Calculated properties

| compound | space group | method | CaMn2O8–CaRe2O8 mixing energy (P-3m1 endmembers as reference) [meV/atom] |
|---|---|---|---|
| Ca2 Mn3 O16 Re1 | Cm | r²SCAN+D3(BJ) | 0.796 |